At the r2SCAN level, InCu4Au4 (100) [I4/m] (thickness t = 4.0 Å) (remark: doubtful) shows a density of electronic states g(E) within roughly 0.2 eV on either side of the Fermi level of 0.309 states/eV per atom. According to r2SCAN, Pt substituting for Fe in FeNb2B2 [P4/mbm] (site fraction 1/6) has a substitution energy E_sub of -0.12 eV. According to HISS, Cr substituting for Fe in FeNbB4 [P6/mmm] (site fraction 1/4) has a density of electronic states g(E) within roughly 0.4 eV on either side of the Fermi level of 0.158 states/eV per atom, a spin polarization P close to the Fermi level of -6.91 %, a net spin magnetisation per cell of 7.24 μ_B and a maximum site-projected spin moment of 2.417 μ_B. At the r2SCAN level, Hf substituting for Bi in BiScBa2O6 [Fm-3m] (site fraction 1/4) shows a theoretical largest energy gap near the Fermi level of 2.262 eV and a theoretical energy separation between the highest filled and lowest empty states of 0.000 eV. At the optB88-vdW level, Sb substituting for Ge in SnNi5Ge [P4/mmm] (site fraction 1/4) (remark: doubtful: the average over energy may be far from the value at the Fermi level itself, and can even change the other way) shows a density of electronic states g(E) within roughly 0.4 eV on either side of the Fermi level of 0.468 states/eV per atom. According to r2SCAN, PtCuNb16 [Cmmm] has a V/N of 17.5 Å³ per atom. According to LDA, a neutral Zn vacancy (12-fold site) in Zn3Ir3Mg2 [Amm2] (vs. pure elements, 24 atoms/cell) (remark: doubtful: it includes the strain energy of another functional's geometry) has a formation energy E_f of 3.41 eV. At the GAM level, F substituting for C in rock-salt hafnium carbide [Fm-3m] (dopant: F, 12.5%) shows a density of electronic states g(E) within roughly 0.4 eV on either side of the Fermi level of 0.242 states/eV per atom. According to PBEsol+D3(BJ), Pb substituting for In in ordered In0.5Ga0.5Se [Pmn21] (dopant: Pb, 25%) (remark: doubtful) has a theoretical energy separation between the highest filled and lowest empty states of 0.000 eV. According to HSE06, Cu2HgSiS4 [I-42m] has a V/N of 19.5 Å³ per atom. At the r2SCAN level, CuBeSeTe [Cc] shows a V/N of 21.1 Å³ per atom. At the MACE-MPA-0 (machine-learned potential) level, Ga3Pd2Mg2 [C2/m] (remark: without LO-TO splitting) shows a highest-frequency Γ mode without LO–TO splitting of 239 cm-1. At the PET-OMAD-S (machine-learned potential) level, SnRh2Ti [Immm] shows a bulk modulus B of 191 GPa. According to MACE-MPA-0 (machine-learned potential), Nb2Pb3O8 [R-3m] has an enthalpy of formation of -2.03 eV atom⁻¹. According to PBEsol, Ag8Y3 [C2/m] has a V/N of 19.7 Å³ per atom. According to LDA, GaCoRuSi [F-43m] has a density of electronic states g(E) within roughly 0.4 eV on either side of the Fermi level of 0.455 states/eV per atom.